Calculated properties

formula; system; functional; remark; total electron-impact ionization cross section at 50 eV [Å²]; total electron-impact ionization cross section at 70 eV [Å²]; total electron-impact ionization cross section at 100 eV [Å²]; total electron-impact ionization cross section at 200 eV [Å²]; total electron-impact ionization cross section at 500 eV [Å²]; total electron-impact ionization cross section at 1000 eV [Å²]
gaseous Ru(CO)4(NMe3); name: tetracarbonyl(trimethylamine)ruthenium; binary-encounter-Bethe (BEB) theory on G0W0 levels//ωB97X-D3(BJ); not checked against measurements; 27.2; 29.5; 29.4; 24.3; 14.7; 9.06
gaseous Ti(NH3); name: amminetitanium; binary-encounter-Bethe (BEB) theory on G0W0 levels//ωB97X-D3(BJ); not checked against measurements; 10.2; 9.90; 9.16; 6.96; 4.03; 2.43
gaseous InH(NMe2); name: (dimethylamido)hydridoindium; binary-encounter-Bethe (BEB) theory on G0W0 levels//ωB97X-D3(BJ); not checked against measurements; 13.4; 14.0; 13.6; 10.9; 6.50; 3.99
gaseous W(C2H4)(CO)4; name: tetracarbonyl(ethylene)tungsten; binary-encounter-Bethe (BEB) theory on G0W0 levels//ωB97X-D3(BJ); not checked against measurements; 22.1; 23.8; 23.6; 19.3; 11.7; 7.17
gaseous GaH2(NH3); name: amminedihydridogallium; binary-encounter-Bethe (BEB) theory on G0W0 levels//ωB97X-D3(BJ); not checked against measurements; 7.82; 8.03; 7.69; 6.15; 3.79; 2.39
gaseous ZrCpBr2; name: dibromo(cyclopentadienyl)zirconium; binary-encounter-Bethe (BEB) theory on G0W0 levels//ωB97X-D3(BJ); not checked against measurements; 24.7; 25.3; 24.0; 18.4; 10.5; 6.30
gaseous MnCp(CO)(N2); name: carbonyl(cyclopentadienyl)(dinitrogen)manganese; binary-encounter-Bethe (BEB) theory on G0W0 levels//ωB97X-D3(BJ); "not checked against measurements; a ground state's spin is unsure"; 20.6; 22.3; 22.3; 18.5; 11.4; 7.04
gaseous Co(acac)(CO); name: (acetylacetonato)(carbonyl)cobalt; binary-encounter-Bethe (BEB) theory on G0W0 levels//ωB97X-D3(BJ); not checked against measurements; 20.7; 22.6; 22.8; 19.4; 12.2; 7.62
gaseous GaMe(NMe3); name: methyl(trimethylamine)gallium; binary-encounter-Bethe (BEB) theory on G0W0 levels//ωB97X-D3(BJ); not checked against measurements; 18.2; 19.0; 18.4; 14.6; 8.70; 5.36
gaseous Ru(allyl); name: (allyl)ruthenium; binary-encounter-Bethe (BEB) theory on G0W0 levels//ωB97X-D3(BJ); not checked against measurements; 17.3; 17.7; 16.9; 13.2; 7.70; 4.65
gaseous Sn(NH2); name: amidotin; binary-encounter-Bethe (BEB) theory on G0W0 levels//ωB97X-D3(BJ); not checked against measurements; 7.99; 7.83; 7.18; 5.28; 2.94; 1.74
gaseous Zr(OEt); name: ethoxozirconium; binary-encounter-Bethe (BEB) theory on G0W0 levels//ωB97X-D3(BJ); not checked against measurements; 14.5; 14.6; 13.8; 10.6; 6.14; 3.70
gaseous Mo(EtCp)(CO); name: carbonyl(ethylcyclopentadienyl)molybdenum; binary-encounter-Bethe (BEB) theory on G0W0 levels//ωB97X-D3(BJ); not checked against measurements; 28.0; 29.1; 28.1; 22.1; 12.9; 7.81
gaseous GaMe(OtBu); name: (tert-butoxo)(methyl)gallium; binary-encounter-Bethe (BEB) theory on G0W0 levels//ωB97X-D3(BJ); not checked against measurements; 19.0; 20.1; 19.7; 15.9; 9.57; 5.91
gaseous TiCp2; name: bis(cyclopentadienyl)titanium; binary-encounter-Bethe (BEB) theory on G0W0 levels//ωB97X-D3(BJ); not checked against measurements; 28.0; 29.2; 28.2; 22.2; 13.0; 7.86
gaseous Co(tBu-dad); name: (1,4-di-tert-butyl-1,4-diazabutadiene)cobalt; binary-encounter-Bethe (BEB) theory on G0W0 levels//ωB97X-D3(BJ); "not checked against measurements; a ground state's spin is unsure"; 37.0; 39.1; 38.3; 31.1; 18.7; 11.5